First-principles data

monoclinic Mg₂O₁₅Ti₇ [P2₁/m], (001) facet
functional: RPBE
adsorption energy of atomic hydrogen at the GGA-RPBE level: 0.32 eV

pyrochlore La₂O₇Sn₂, (111) facet
functional: DFT-r2SCAN
remark: may be polar
surface energy γ: 1.5 J/m²

orthorhombic Ir₂La₂O₇ [Cmc2₁]
functional: DFT-r2SCAN
remark: the magnetic order is undecided
net spin moment: 0.1 μB/atom

GaAl3P4 [P3m1]
functional: DFT-r2SCAN
incompressibility: 89 GPa

Ba12TiO8(O2)6 [P4/nmm]
functional: DFT-HSE06
theoretical electronic band gap: 2.9 eV

YCuMg2S4 [Cmcm]
functional: DFT-r2SCAN
net spin moment: 0.0 μB/atom

WNi2P4 [P-6m2], (0001) surface, no spin
functional: DFT-r2SCAN
work function Φ: 5.5 eV

rhombohedral C₂Sn₂Zr₃ [R3̄m], (0001) facet, slab: large
functional: BEEF-vdW, on RPBE's structures
BEEF-vdW adsorption energy of CO: -0.19 eV

LaGa6 [Cmcm]
functional: DFT-r2SCAN
shear elastic modulus: 36 GPa
E-modulus: 93 GPa

orthorhombic Ga₈Pt₃Tm₃ [Immm], (011) facet
functional: DFT-r2SCAN
surface energy γ: 1.3 J/m²

α-AsMn [P6₃/mmc], (101̄1) facet
functional: DFT-r2SCAN
surface energy γ: 0.9 J/m²

monoclinic As₂CaCoO₇ [P2₁/c]
functional: r2SCAN+U
atomic volume: 13 Å3/atom

Cd3Al2Si3P8 [Pc]
functional: DFT-HSE06
theoretical electronic band gap: 2.3 eV

orthorhombic GeScTa [Pnma], (210) facet
functional: DFT-r2SCAN
surface energy γ: 1.7 J/m²

rhombohedral AlNaS₂ [R3̄m], (101̄4) facet
functional: r2SCAN+rVV10
VBM depth below vacuum: 5.6 eV

monoclinic MnO₆Si₂ [C2/c]
functional: DFT-r2SCAN
net spin moment: 0.0 μB/atom

cubic CuPtZn₂ [Fm3̄m]
functional: r2SCAN+rVV10
calculated density: 12.16 g/cm3
decomposition energy (negative if stable): 19 meV/atom
cohesive energy per atom: 3.78 eV per atom
D(EF): 0.28 per eV per atom

LaPrHo2Sb2Se2 [I4/mmm], face: (0 0 1)
functional: DFT-r2SCAN
Wulff-shape surface energy Σγ_hkl A_hkl/ΣA_hkl: 0.55 J/m²
flatness of the equilibrium crystal shape: 1.08
elongation of the equilibrium morphology: 1
Wulff crystal sphericity: 0.81
E_f of a 5 nm nanoparticle: -1.609 eV per atom
area fraction of {001} facets in the Wulff shape: 35 %

triclinic Bi₄Nb₁₀O₃₆TcTe [P1]
functional: DFT-r2SCAN
atomic volume: 13 Å3/atom

trigonal ordered WTe₀.₅Se₁.₅ [P3m1]
functional: r2SCAN+rVV10
E_f: -0.5 eV per atom

triclinic CuLi₁₁Mo₆O₂₄ [P1]
functional: DFT-HSE06
theoretical minimum direct band gap: 3.59 eV
theoretical SOC-corrected band gap: 3.53 eV
calculated density: 3.17 g/cm3
decomposition energy (negative if stable): 5 meV/atom

hexagonal InS [P6̄m2]
functional: DD-r2SCANH with spin-orbit coupling
DD-r²SCANH direct–fundamental gap difference Eg,dir − Eg: 0.00 eV

cerussite (PbCO3) [Pnma]
functional: DFT-r2SCAN
calculated density: 6.58 g/cm3
decomposition energy (negative if stable): -75 meV/atom
cohesive energy per atom: 5.28 eV per atom
experiment: density = 6.55 g/cm³ (cerussite, from specific gravity), cohesive energy = 2358.3 kJ/mol (standard enthalpy of atomisation at 298 K)

Heusler AlRu₂Ta [Fm3̄m]
functional: DFT-r2SCAN
calculated density: 11.73 g/cm3
cohesive energy per atom: 6.87 eV per atom
D(EF): 0.01 per eV per atom